First-principles data

Neutral V_Ga in Co2 Ga2 Sn1 (P-3m1) (periodic cell with 30 atoms) was studied in HSE06 (remark: doubtful), where its M_tot per cell equals 14.13 Bohr magnetons and its largest on-site spin moment equals 1.642 Bohr magnetons. Within r2SCAN, Zr_Nb in Cl9 Cs5 Nb2 S4 (Immm) (substitution level 1/4) is found to have a M_tot per cell of 1 Bohr magnetons and a largest on-site spin moment of 0.590 Bohr magnetons. Within ωB97X, neutral H_i in post-perovskite sodium trifluorozincate (periodic cell with 30 atoms) (remark: doubtful) is found to have a M_tot per cell of 0.000 Bohr magnetons and a largest on-site spin moment of 0.000 Bohr magnetons. Within optB88-vdW, Sb_Po (site 1 of 3) in Po1 Tl2 (P3) (11.1% Sb-doped) (remark: doubtful: the moment doesn't fit the electron count, so bands are partly filled on this k-mesh) is found to have a M_tot per cell of 0.692 Bohr magnetons and a largest on-site spin moment of 0.084 Bohr magnetons. Within v2-sregTM, neutral V_Fr in As1 F5 Fr2 O1 (I4mm) (periodic cell with 36 atoms) is found to have a M_tot per cell of 1.01 Bohr magnetons and a largest on-site spin moment of 0.253 Bohr magnetons. Within r2SCAN, Nb_Ge in post-perovskite magnesium metagermanate (substitution level 1/6) is found to have a M_tot per cell of 1 Bohr magnetons and a largest on-site spin moment of 0.496 Bohr magnetons. Within SCAN0, Pb substituting for Al (site 1 of 2) in In3Al2P5 (Cm) (1 in 6) (remark: doubtful: the k-mesh, or the interpolation on it, may be too coarse) is found to have a M_tot per cell of 1 Bohr magnetons and a largest on-site spin moment of 0.119 Bohr magnetons. Within PBEsol, Ti_Mn in F6 Mn1 Ni1 (R-3) (substitution level 1/4) is found to have a M_tot per cell of 17 Bohr magnetons and a largest on-site spin moment of 2.592 Bohr magnetons. Within r2SCAN, a neutral F vacancy in CuF3 (P6322) (24-atom cell) (remark: doubtful: the cells may be in different spin or electronic states, so their differences needn't come from the stated change) is found to have a M_tot per cell of 1 Bohr magnetons. Within MS1, Cl_S in At1 La1 S1 (R-3m) (substitution level 1/8) is found to have a M_tot per cell of 0.999 Bohr magnetons and a largest on-site spin moment of 0.088 Bohr magnetons. Ru_Ti in Ruddlesden-Popper distrontium titanate (I4/mmm) (substitution level 1/5) was studied in PBEsol, where its M_tot per cell equals 2 Bohr magnetons and its largest on-site spin moment equals 1.319 Bohr magnetons. Fe_Si in sillimanite (Al2SiO5) (Pnma) (substitution level 1/4) was studied in LDA, where its M_tot per cell equals 4 Bohr magnetons and its largest on-site spin moment equals 2.931 Bohr magnetons. Neutral H_i in Ge2 O8 Ti1 Zr1 (Cm) (periodic cell with 36 atoms) was studied in PBEsol (remark: doubtful: the moment doesn't fit the electron count, so bands are partly filled on this k-mesh), where its M_tot per cell equals 0.778 Bohr magnetons and its largest on-site spin moment equals 0.305 Bohr magnetons. Within r2SCAN, N_O (site 1 of 2) in Ir1 O6 Sr3 (R-3) (substitution level 1/24) (remark: not the ground state) is found to have a M_tot per cell of 9 Bohr magnetons and a largest on-site spin moment of 1.388 Bohr magnetons. Within mBJ, N_O in H1 La1 O1 (F-43m) (substitution level 1/8) is found to have a M_tot per cell of 0.999 Bohr magnetons and a largest on-site spin moment of 0.668 Bohr magnetons. Within HSE06, Br substituting for S in Ag2ZnSnS4 (I-42m) (1 in 16) (remark: doubtful) is found to have a M_tot per cell of 0.500 Bohr magnetons and a largest on-site spin moment of 0.108 Bohr magnetons. Ru_Ga in α-silver gallate (R-3m) (substitution level 1/7) was studied in r2SCAN, where its M_tot per cell equals 1 Bohr magnetons. Neutral H_i in Cd1 F6 Ga1 In1 (P312) (periodic cell with 27 atoms) was studied in SCAN+rVV10, where its M_tot per cell equals 1 Bohr magnetons and its largest on-site spin moment equals 0.143 Bohr magnetons. W_In in indium gallium zinc oxide (InGaZnO4) (R3m) (substitution level 1/4) was studied in PBEsol (remark: doubtful: the moment doesn't fit the electron count, so bands are partly filled on this k-mesh), where its M_tot per cell equals 2.312 Bohr magnetons and its largest on-site spin moment equals 1.166 Bohr magnetons. Rh_Fe in iron trigallide (FeGa3) (P4_2/mnm) (substitution level 1/8) was studied in PBEsol (remark: doubtful: the moment doesn't fit the electron count, so bands are partly filled on this k-mesh), where its M_tot per cell equals 0.852 Bohr magnetons and its largest on-site spin moment equals 0.327 Bohr magnetons. Within HISS, Pb_In (site 1 of 8) in In4 P3 Sb1 (P1) (substitution level 1/16) (remark: doubtful) is found to have a M_tot per cell of 0.500 Bohr magnetons and a largest on-site spin moment of 0.045 Bohr magnetons. Within r2SCAN, Te_Br in Br1 Ca1 I2 Rb1 (P2_1/m) (substitution level 1/6) is found to have a M_tot per cell of 1 Bohr magnetons. Neutral V_Zn (site 1 of 6) in Cd1 O4 Zn3 (Pm) (periodic cell with 32 atoms) was studied in r2SCAN, where its M_tot per cell equals 2 Bohr magnetons and its largest on-site spin moment equals 0.448 Bohr magnetons. As_P (site 1 of 2) in O14 P4 Sr1 V2 (P-1) (substitution level 1/8) was studied in r2SCAN, where its M_tot per cell equals 8 Bohr magnetons and its largest on-site spin moment equals 1.861 Bohr magnetons. Within PBEsol, Hf_Lu in LuAG (lutetium aluminium garnet) (substitution level 1/12) is found to have a M_tot per cell of 1 Bohr magnetons and a largest on-site spin moment of 0.306 Bohr magnetons. Pt_Ni (next to 12 Ni) in Ni7 Sn1 (Fm-3m) (substitution level 1/28) was studied in LDA (VWN) (remark: doubtful), where its M_tot per cell equals 6.817 Bohr magnetons. Within PBEsol, Mo substituting for V in Ca2VN3 (Cmc21) (1 in 6) is found to have a M_tot per cell of 0.997 Bohr magnetons and a largest on-site spin moment of 0.182 Bohr magnetons. A neutral Al-on-Au antisite in HfAuAl (F-43m) (48-atom cell) was studied in PBEsol (remark: doubtful: the moment doesn't fit the electron count, so bands are partly filled on this k-mesh), where its M_tot per cell equals 1.213 Bohr magnetons and its largest on-site spin moment equals 0.065 Bohr magnetons. Within r2SCAN+D4, neutral V_Al (site 2 of 4) in Al4 Ga1 In3 N8 (P3m1) (periodic cell with 48 atoms) (remark: doubtful: the moment doesn't fit the electron count, so bands are partly filled on this k-mesh) is found to have a M_tot per cell of 2.83 Bohr magnetons and a largest on-site spin moment of 0.603 Bohr magnetons. Pd_Zn in stannite copper zinc tin sulphide (substitution level 1/4) was studied in r2SCAN+rVV10 (remark: doubtful: the moment doesn't fit the electron count, so bands are partly filled on this k-mesh), where its M_tot per cell equals 0.594 Bohr magnetons and its largest on-site spin moment equals 0.189 Bohr magnetons. Within HSE06, In substituting for Rh in Ca3CoRhO6 (R-3c) (1 in 4) is found to have a M_tot per cell of 16 Bohr magnetons and a largest on-site spin moment of 3.093 Bohr magnetons. Neutral Li_In in orthorhombic lithium indium disulfide (periodic cell with 32 atoms) was studied in r2SCAN, where its M_tot per cell equals 2 Bohr magnetons and its largest on-site spin moment equals 0.395 Bohr magnetons.